DFT results

chalcopyrite In0.5Al0.5As, (001) face, outermost layer a half-occupied layer of InAl, subsurface 2 As, from the bulk band edges by r2SCAN+rVV10 → EA 3.76 eV
Sn(SCN)F in Pnma, No. 62, (001) face, outermost layer S, subsurface SnC, from the bulk band edges by r2SCAN+rVV10 → EA 2.94 eV
YScO3 in P6_3/mmc, No. 194, (10-11) face, outermost layer a half-occupied layer of Y, subsurface 2 O, from the bulk band edges by DFT-r2SCAN → EA 1.12 eV
MgMnGa4Se8 in P-4, No. 81, (102) face, outermost layer MgGa2Se3, subsurface Se, from the bulk band edges by DFT-HSE06 → EA 3.75 eV
AgCuInGaTe4 in I-4, No. 82, (101) face, outermost layer Ag, subsurface Te, from the bulk band edges by DFT-HSE06 → EA 4.09 eV
Nb2RuPtSn2 in I-42d, No. 122, (101) face, outermost layer NbSn, subsurface Pt, NbSn and Ru, from the bulk band edges by DFT-r2SCAN → EA 3.94 eV
ZnTe, (100) face, outermost layer a half-occupied layer of Zn, subsurface Te, from the bulk band edges by DFT-HSE06 → EA 3.07 eV [measured: ZnTe (F-43m): electron affinity 3.5 eV (approximate value)]
BaCu2S2 in I4/mmm, (001) surface, ending in half a plane of Ba over S, from the bulk band edges by DFT-r2SCAN (remark: The ionisation energy lies outside the usual range, so it may be wrong) → EA 0.37 eV
Ti2Pt2GaSb in I-42d, No. 122, (112) face, outermost layer GaSb, subsurface 2 Pt, from the bulk band edges by DFT-HSE06 → EA 3.80 eV
Li4Ca2MgSi2N6 in C2/m, No. 12, (11-1) face, outermost layer Li, subsurface LiCaN, from the bulk band edges by DFT-r2SCAN → EA 0.00 eV
CaIn2P2 in P6_3/mmc, No. 194, (0001) face, outermost layer In, subsurface P, from the bulk band edges by DFT-HSE06 → EA 3.33 eV
C7H6AgF3N4O3S in P2_1, No. 4, (100) face, outermost layer CO, subsurface F, from the bulk band edges by DFT-HSE06 → EA 1.12 eV
Ba2GeSe2S2 in P2_1/m, No. 11, (010) face, outermost layer Se, subsurface Ba2GeS2, from the bulk band edges by DFT-HSE06 → EA 3.18 eV
CaRu2O6 in P-31m, No. 162, (10-11) face, outermost layer O, subsurface O and Ru, from the bulk band edges by DFT-HSE06 → EA 4.86 eV
SrCd2Sb2 in P-3m1, No. 164, (10-11) face, outermost layer Cd, subsurface Sb, from the bulk band edges by r2SCAN+rVV10 → EA 3.51 eV
Y3BiO7 in P-1, No. 2, (010) face, outermost layer O, subsurface O and 2 O, from the bulk band edges by DFT-HSE06 → EA 3.90 eV
ordered Ba0.8Sr0.2SnO3 in P4/mmm, No. 123, (001) face, outermost layer BaO, subsurface SnO2, BaO, SnO2, BaO, SnO2 and BaO, from the bulk band edges by DFT-r2SCAN → EA 2.25 eV
Ca4N2S in Cmcm, (001) surface, ending in CaS over Ca, from the bulk band edges by DFT-HSE06 → EA 1.24 eV
defect chalcopyrite ZnGa2Te4 in I-4, No. 82, (110) face, outermost layer a half-occupied layer of GaTe2, subsurface Te, from the bulk band edges by r2SCAN+rVV10 → EA 4.28 eV
ordered ZnGe0.5Si0.5As2 in I-4, No. 82, (001) face, outermost layer a half-occupied layer of As, subsurface ZnSi, from the bulk band edges by DFT-HSE06 → EA 4.12 eV
10H-ZnS, (21-30) face, outermost layer Zn3S3, subsurface Zn4S4, from the bulk band edges by DFT-r2SCAN → EA 3.70 eV [measured: ZnS (phase not stated): electron affinity 3.82 eV (300 K)]
In4Se3 in Pnnm, No. 58, (010) face, outermost layer InSe, subsurface In and Se, from the bulk band edges by DFT-HSE06 → EA 4.25 eV
cubic SrZrO3 in Pm-3m, (210) surface, ending in SrO over ZrO2, from the bulk band edges by DFT-r2SCAN → EA 0.40 eV
Cu2ZnGeSe2S2 in Fmm2, No. 42, (111) face, outermost layer a half-occupied layer of Zn, subsurface Se, from the bulk band edges by DFT-r2SCAN → EA 4.34 eV